Computed values

the gas-phase oxidative addition Rh(C2H4)2(acac) + Si2H6 → Rh(C2H4)2(SiH3)2(acac) (acac: acetylacetonate) was studied in transition-state theory with Eckart tunneling on ωB97M-V//ωB97X-D3(BJ) (remark: this method missed its lab check on rates; may be far slower at low pressure), where its common logarithm of the high-pressure limiting rate coefficient in cm³ molecule⁻¹ s⁻¹ at 100 °C equals -22.7, its common logarithm of the high-pressure limiting rate coefficient in cm³ molecule⁻¹ s⁻¹ at 200 °C equals -21.0, its common logarithm of the high-pressure limiting rate coefficient in cm³ molecule⁻¹ s⁻¹ at 300 °C equals -19.9 and its common logarithm of the high-pressure limiting rate coefficient in cm³ molecule⁻¹ s⁻¹ at 400 °C equals -19.1.

Within transition-state theory with Eckart tunneling on ωB97M-V//ωB97X-D3(BJ), the gas-phase abstraction Ir(cod)Cp + CH3 → Ir(cyclo[CH2CH2CHCHCH2CHCHCH])Cp + CH4 (cod: 1,5-cyclooctadiene) (remark: not checked against measurements) is found to have a common logarithm of the high-pressure limiting rate coefficient in cm³ molecule⁻¹ s⁻¹ at 100 °C of -18.0, a common logarithm of the high-pressure limiting rate coefficient in cm³ molecule⁻¹ s⁻¹ at 200 °C of -17.2, a common logarithm of the high-pressure limiting rate coefficient in cm³ molecule⁻¹ s⁻¹ at 300 °C of -16.5 and a common logarithm of the high-pressure limiting rate coefficient in cm³ molecule⁻¹ s⁻¹ at 400 °C of -16.0.

the silylation Pt(acac)2 + SiH2Cl2 → Pt(SiHCl2)(acac) + acacH in the gas phase (Hacac: acetylacetone (enol), acac: acetylacetonate) was studied in transition-state theory with Eckart tunneling on r2SCAN-D4//ωB97X-D3(BJ) (remark: not checked against measurements), where its common logarithm of the high-pressure limiting rate coefficient in cm³ molecule⁻¹ s⁻¹ at 100 °C equals -26.9, its common logarithm of the high-pressure limiting rate coefficient in cm³ molecule⁻¹ s⁻¹ at 200 °C equals -24.2, its common logarithm of the high-pressure limiting rate coefficient in cm³ molecule⁻¹ s⁻¹ at 300 °C equals -22.4 and its common logarithm of the high-pressure limiting rate coefficient in cm³ molecule⁻¹ s⁻¹ at 400 °C equals -21.2.

the gas-phase reaction Nb(N(CH3)2)5 + Si2H6 → NbH(N(CH3)2)4 + CH3N(CH3)SiH2SiH3 was studied in transition-state theory with Eckart tunneling on r2SCAN-D4//ωB97X-D3(BJ) (remark: not checked against measurements), where its common logarithm of the high-pressure limiting rate coefficient in cm³ molecule⁻¹ s⁻¹ at 100 °C equals -24.0, its common logarithm of the high-pressure limiting rate coefficient in cm³ molecule⁻¹ s⁻¹ at 200 °C equals -22.4, its common logarithm of the high-pressure limiting rate coefficient in cm³ molecule⁻¹ s⁻¹ at 300 °C equals -21.3 and its common logarithm of the high-pressure limiting rate coefficient in cm³ molecule⁻¹ s⁻¹ at 400 °C equals -20.5.

the gas-phase oxidative addition Pt(acac)2 + CH4 → PtH(acac)2(CH3) (acac: acetylacetonate) was studied in transition-state theory with Eckart tunneling on ωB97M-V//ωB97X-D3(BJ) (remark: this method missed its lab check on rates; may be far slower at low pressure), where its common logarithm of the high-pressure limiting rate coefficient in cm³ molecule⁻¹ s⁻¹ at 100 °C equals -34.1, its common logarithm of the high-pressure limiting rate coefficient in cm³ molecule⁻¹ s⁻¹ at 200 °C equals -29.4, its common logarithm of the high-pressure limiting rate coefficient in cm³ molecule⁻¹ s⁻¹ at 300 °C equals -26.3 and its common logarithm of the high-pressure limiting rate coefficient in cm³ molecule⁻¹ s⁻¹ at 400 °C equals -24.1.

the metathesis reaction WH2Cl4 + SiH4 → WH3Cl3 + SiH3Cl in the gas phase was studied in transition-state theory with Eckart tunneling on PBE0-D3(BJ)//ωB97X-D3(BJ) (remark: not checked against measurements; a lower saddle may exist), where its common logarithm of the high-pressure limiting rate coefficient in cm³ molecule⁻¹ s⁻¹ at 100 °C equals -17.5, its common logarithm of the high-pressure limiting rate coefficient in cm³ molecule⁻¹ s⁻¹ at 200 °C equals -16.7, its common logarithm of the high-pressure limiting rate coefficient in cm³ molecule⁻¹ s⁻¹ at 300 °C equals -16.2 and its common logarithm of the high-pressure limiting rate coefficient in cm³ molecule⁻¹ s⁻¹ at 400 °C equals -15.9.

Within transition-state theory with Eckart tunneling on ωB97M-V//ωB97X-D3(BJ), the gas-phase reaction between RhH(CO)4 and atomic Cl yielding Rh(CO)4 and HCl by abstraction (remark: not checked against measurements; in ωB97M-V at 300 °C it's limited by collisions, so only an upper bound; overstated, as the saddle lies below the reactants) is found to have a common logarithm of the high-pressure limiting rate coefficient in cm³ molecule⁻¹ s⁻¹ at 100 °C of -9.4, a common logarithm of the high-pressure limiting rate coefficient in cm³ molecule⁻¹ s⁻¹ at 200 °C of -9.3, a common logarithm of the high-pressure limiting rate coefficient in cm³ molecule⁻¹ s⁻¹ at 300 °C of -9.3 and a common logarithm of the high-pressure limiting rate coefficient in cm³ molecule⁻¹ s⁻¹ at 400 °C of -9.3.

the metathesis reaction SiH2I2 + SiCl4 → SiHClI2 + SiHCl3 in the gas phase was studied in transition-state theory with Eckart tunneling on PBE0-D3(BJ)//ωB97X-D3(BJ) (remark: not checked against measurements), where its common logarithm of the high-pressure limiting rate coefficient in cm³ molecule⁻¹ s⁻¹ at 100 °C equals -37.7, its common logarithm of the high-pressure limiting rate coefficient in cm³ molecule⁻¹ s⁻¹ at 200 °C equals -33.0, its common logarithm of the high-pressure limiting rate coefficient in cm³ molecule⁻¹ s⁻¹ at 300 °C equals -29.9 and its common logarithm of the high-pressure limiting rate coefficient in cm³ molecule⁻¹ s⁻¹ at 400 °C equals -27.8.

the gas-phase insertion TaH3Cp2 + SiCl2 → TaH2(SiHCl2)Cp2 was studied in transition-state theory with Eckart tunneling on PW6B95-D3(BJ)//ωB97X-D3(BJ) (remark: the same calculation in ωB97M-V missed its lab check on rates; overstated, as the saddle lies below the reactants; may be far slower at low pressure), where its common logarithm of the high-pressure limiting rate coefficient in cm³ molecule⁻¹ s⁻¹ at 100 °C equals -9.6, its common logarithm of the high-pressure limiting rate coefficient in cm³ molecule⁻¹ s⁻¹ at 200 °C equals -9.6, its common logarithm of the high-pressure limiting rate coefficient in cm³ molecule⁻¹ s⁻¹ at 300 °C equals -9.9 and its common logarithm of the high-pressure limiting rate coefficient in cm³ molecule⁻¹ s⁻¹ at 400 °C equals -10.6.

Within transition-state theory with Eckart tunneling on ωB97M-V//ωB97X-D3(BJ), the gas-phase abstraction Ru(cod)(CO)3 + O → Ru(cyclo[CH2CH2CHCHCH2CHCHCH])(CO)3 + OH (cod: 1,5-cyclooctadiene) (remark: not checked against measurements; in ωB97M-V at 300 °C it's limited by collisions, so only an upper bound; overstated, as the saddle lies below the reactants; the pair may be trapped as a complex) is found to have a common logarithm of the high-pressure limiting rate coefficient in cm³ molecule⁻¹ s⁻¹ at 100 °C of -9.2, a common logarithm of the high-pressure limiting rate coefficient in cm³ molecule⁻¹ s⁻¹ at 200 °C of -9.2, a common logarithm of the high-pressure limiting rate coefficient in cm³ molecule⁻¹ s⁻¹ at 300 °C of -9.2 and a common logarithm of the high-pressure limiting rate coefficient in cm³ molecule⁻¹ s⁻¹ at 400 °C of -9.1.

the gas-phase reaction WO2Cl2 + CH3CH(CH3)OH → WO2(CH3CH(CH3)O)Cl + HCl was studied in transition-state theory with Eckart tunneling on CCSD(T)//ωB97X-D3(BJ) (remark: the same calculation in ωB97M-V missed its lab check on rates; its basis overbinds saddles with such heavy atoms, so the barrier is probably too low), where its common logarithm of the high-pressure limiting rate coefficient in cm³ molecule⁻¹ s⁻¹ at 100 °C equals -16.5, its common logarithm of the high-pressure limiting rate coefficient in cm³ molecule⁻¹ s⁻¹ at 200 °C equals -16.3, its common logarithm of the high-pressure limiting rate coefficient in cm³ molecule⁻¹ s⁻¹ at 300 °C equals -16.2 and its common logarithm of the high-pressure limiting rate coefficient in cm³ molecule⁻¹ s⁻¹ at 400 °C equals -16.0.

Within transition-state theory with Eckart tunneling on PW6B95-D3(BJ)//ωB97X-D3(BJ), the gas-phase protolysis Pt(CH3)2(cod) + (CH3)2NNH2 → Pt(CH3N(CH3)NH)(CH3)(cod) + CH4 (cod: 1,5-cyclooctadiene) (remark: the same calculation in ωB97M-V missed its lab check on rates) is found to have a common logarithm of the high-pressure limiting rate coefficient in cm³ molecule⁻¹ s⁻¹ at 100 °C of -35.3, a common logarithm of the high-pressure limiting rate coefficient in cm³ molecule⁻¹ s⁻¹ at 200 °C of -31.5, a common logarithm of the high-pressure limiting rate coefficient in cm³ molecule⁻¹ s⁻¹ at 300 °C of -28.9 and a common logarithm of the high-pressure limiting rate coefficient in cm³ molecule⁻¹ s⁻¹ at 400 °C of -27.0.

Within transition-state theory with Eckart tunneling on PW6B95-D3(BJ)//ωB97X-D3(BJ), the metathesis reaction TaH3Cl2 + SiH4 → TaH4Cl + SiH3Cl in the gas phase (remark: not checked against measurements) is found to have a common logarithm of the high-pressure limiting rate coefficient in cm³ molecule⁻¹ s⁻¹ at 100 °C of -25.7, a common logarithm of the high-pressure limiting rate coefficient in cm³ molecule⁻¹ s⁻¹ at 200 °C of -22.3, a common logarithm of the high-pressure limiting rate coefficient in cm³ molecule⁻¹ s⁻¹ at 300 °C of -20.6 and a common logarithm of the high-pressure limiting rate coefficient in cm³ molecule⁻¹ s⁻¹ at 400 °C of -19.6.

the metathesis reaction Rh(CH2CHCH2)3 + GeH4 → RhH(CH2CHCH2)2 + GeH3CH2CHCH2 in the gas phase was studied in transition-state theory with Eckart tunneling on r2SCAN-D4//ωB97X-D3(BJ) (remark: not checked against measurements; part of the path wasn't followed, so the barrier may be higher), where its common logarithm of the high-pressure limiting rate coefficient in cm³ molecule⁻¹ s⁻¹ at 100 °C equals -26.0, its common logarithm of the high-pressure limiting rate coefficient in cm³ molecule⁻¹ s⁻¹ at 200 °C equals -23.5, its common logarithm of the high-pressure limiting rate coefficient in cm³ molecule⁻¹ s⁻¹ at 300 °C equals -21.8 and its common logarithm of the high-pressure limiting rate coefficient in cm³ molecule⁻¹ s⁻¹ at 400 °C equals -20.6.

the homogeneous gas-phase protolytic reaction between MoO2Cl2 and HBr producing MoO2BrCl and HCl was studied in transition-state theory with Eckart tunneling on PW6B95-D3(BJ)//ωB97X-D3(BJ) (remark: the same calculation in ωB97M-V missed its lab check on rates), where its common logarithm of the high-pressure limiting rate coefficient in cm³ molecule⁻¹ s⁻¹ at 100 °C equals -20.9, its common logarithm of the high-pressure limiting rate coefficient in cm³ molecule⁻¹ s⁻¹ at 200 °C equals -19.3, its common logarithm of the high-pressure limiting rate coefficient in cm³ molecule⁻¹ s⁻¹ at 300 °C equals -18.2 and its common logarithm of the high-pressure limiting rate coefficient in cm³ molecule⁻¹ s⁻¹ at 400 °C equals -17.4.

Within transition-state theory with Eckart tunneling on r2SCAN-D4//ωB97X-D3(BJ), the gas-phase abstraction In(CH3)3 + CF3 → In(CH2)(CH3)2 + CHF3 is found to have a common logarithm of the high-pressure limiting rate coefficient in cm³ molecule⁻¹ s⁻¹ at 100 °C of -16.4, a common logarithm of the high-pressure limiting rate coefficient in cm³ molecule⁻¹ s⁻¹ at 200 °C of -16.1, a common logarithm of the high-pressure limiting rate coefficient in cm³ molecule⁻¹ s⁻¹ at 300 °C of -15.9 and a common logarithm of the high-pressure limiting rate coefficient in cm³ molecule⁻¹ s⁻¹ at 400 °C of -15.6.

the gas-phase addition W((CH3)3CN)2(N(CH3)2)2 + CH3OH → W((CH3)3CNH)((CH3)3CN)(N(CH3)2)2(CH3O) was studied in transition-state theory with Eckart tunneling on r2SCAN-D4//ωB97X-D3(BJ) (remark: not checked against measurements; may be far slower at low pressure), where its common logarithm of the high-pressure limiting rate coefficient in cm³ molecule⁻¹ s⁻¹ at 100 °C equals -18.5, its common logarithm of the high-pressure limiting rate coefficient in cm³ molecule⁻¹ s⁻¹ at 200 °C equals -18.0, its common logarithm of the high-pressure limiting rate coefficient in cm³ molecule⁻¹ s⁻¹ at 300 °C equals -17.6 and its common logarithm of the high-pressure limiting rate coefficient in cm³ molecule⁻¹ s⁻¹ at 400 °C equals -17.2.

the vapor-phase oxidative addition (OA) step Ir(CH2CHCH2)(CO)2 + CH3OH → IrH(CH2CHCH2)(CH3O)(CO)2 was studied in transition-state theory with Eckart tunneling on CCSD(T)//ωB97X-D3(BJ) (remark: the same calculation in ωB97M-V missed its lab check on rates; may be far slower at low pressure; its basis overbinds saddles with such heavy atoms, so the barrier is probably too low), where its common logarithm of the high-pressure limiting rate coefficient in cm³ molecule⁻¹ s⁻¹ at 100 °C equals -32.7, its common logarithm of the high-pressure limiting rate coefficient in cm³ molecule⁻¹ s⁻¹ at 200 °C equals -29.0, its common logarithm of the high-pressure limiting rate coefficient in cm³ molecule⁻¹ s⁻¹ at 300 °C equals -26.5 and its common logarithm of the high-pressure limiting rate coefficient in cm³ molecule⁻¹ s⁻¹ at 400 °C equals -24.7.

Within transition-state theory with Eckart tunneling on r2SCAN-D4//ωB97X-D3(BJ), the gas-phase ligand exchange HfI4 + SiCl4 → HfClI3 + SiCl3I (remark: not checked against measurements) is found to have a common logarithm of the high-pressure limiting rate coefficient in cm³ molecule⁻¹ s⁻¹ at 100 °C of -30.1, a common logarithm of the high-pressure limiting rate coefficient in cm³ molecule⁻¹ s⁻¹ at 200 °C of -26.8, a common logarithm of the high-pressure limiting rate coefficient in cm³ molecule⁻¹ s⁻¹ at 300 °C of -24.7 and a common logarithm of the high-pressure limiting rate coefficient in cm³ molecule⁻¹ s⁻¹ at 400 °C of -23.1.

the protonolysis channel of the gas-phase HfI4 + CH3CH(CH3)OH reaction leading to Hf(CH3CH(CH3)O)I3 + HI was studied in transition-state theory with Eckart tunneling on PBE0-D3(BJ)//ωB97X-D3(BJ) (remark: the same calculation in ωB97M-V missed its lab check on rates), where its common logarithm of the high-pressure limiting rate coefficient in cm³ molecule⁻¹ s⁻¹ at 100 °C equals -14.1, its common logarithm of the high-pressure limiting rate coefficient in cm³ molecule⁻¹ s⁻¹ at 200 °C equals -14.2, its common logarithm of the high-pressure limiting rate coefficient in cm³ molecule⁻¹ s⁻¹ at 300 °C equals -14.3 and its common logarithm of the high-pressure limiting rate coefficient in cm³ molecule⁻¹ s⁻¹ at 400 °C equals -14.3.

the homogeneous gas-phase silylation step GeCl4 + Si2Cl6 → GeCl3SiCl3 + SiCl4 was studied in transition-state theory with Eckart tunneling on ωB97M-V//ωB97X-D3(BJ) (remark: not checked against measurements), where its common logarithm of the high-pressure limiting rate coefficient in cm³ molecule⁻¹ s⁻¹ at 100 °C equals -57.4, its common logarithm of the high-pressure limiting rate coefficient in cm³ molecule⁻¹ s⁻¹ at 200 °C equals -48.5, its common logarithm of the high-pressure limiting rate coefficient in cm³ molecule⁻¹ s⁻¹ at 300 °C equals -42.7 and its common logarithm of the high-pressure limiting rate coefficient in cm³ molecule⁻¹ s⁻¹ at 400 °C equals -38.5.

Within transition-state theory with Eckart tunneling on PW6B95-D3(BJ)//ωB97X-D3(BJ), the gas-phase oxidative addition Rh(Me-amd)(CO)2 + SiH2Cl2 → RhH(Me-amd)(SiHCl2)(CO)2 (Me-amd: N,N'-dimethylacetamidinate) (remark: the same calculation in ωB97M-V missed its lab check on rates; may be far slower at low pressure) is found to have a common logarithm of the high-pressure limiting rate coefficient in cm³ molecule⁻¹ s⁻¹ at 100 °C of -20.7, a common logarithm of the high-pressure limiting rate coefficient in cm³ molecule⁻¹ s⁻¹ at 200 °C of -19.6, a common logarithm of the high-pressure limiting rate coefficient in cm³ molecule⁻¹ s⁻¹ at 300 °C of -18.9 and a common logarithm of the high-pressure limiting rate coefficient in cm³ molecule⁻¹ s⁻¹ at 400 °C of -18.3.

the gas-phase protolysis Mo((CH3)3CN)2Cl2 + HCOOH → Mo((CH3)3CN)2(HCOO)Cl + HCl was studied in transition-state theory with Eckart tunneling on PW6B95-D3(BJ)//ωB97X-D3(BJ) (remark: the same calculation in ωB97M-V missed its lab check on rates; a lower saddle may exist), where its common logarithm of the high-pressure limiting rate coefficient in cm³ molecule⁻¹ s⁻¹ at 100 °C equals -19.1, its common logarithm of the high-pressure limiting rate coefficient in cm³ molecule⁻¹ s⁻¹ at 200 °C equals -18.2, its common logarithm of the high-pressure limiting rate coefficient in cm³ molecule⁻¹ s⁻¹ at 300 °C equals -17.7 and its common logarithm of the high-pressure limiting rate coefficient in cm³ molecule⁻¹ s⁻¹ at 400 °C equals -17.2.

the homogeneous gas-phase protolytic reaction between RuH2(PF3)4 and HCl producing RuHCl(PF3)4 and H2 was studied in transition-state theory with Eckart tunneling on PBE0-D3(BJ)//ωB97X-D3(BJ) (ωB97X-V for some structures) (remark: the same calculation in ωB97M-V missed its lab check on rates), where its common logarithm of the high-pressure limiting rate coefficient in cm³ molecule⁻¹ s⁻¹ at 100 °C equals -35.4, its common logarithm of the high-pressure limiting rate coefficient in cm³ molecule⁻¹ s⁻¹ at 200 °C equals -30.6, its common logarithm of the high-pressure limiting rate coefficient in cm³ molecule⁻¹ s⁻¹ at 300 °C equals -27.4 and its common logarithm of the high-pressure limiting rate coefficient in cm³ molecule⁻¹ s⁻¹ at 400 °C equals -25.2.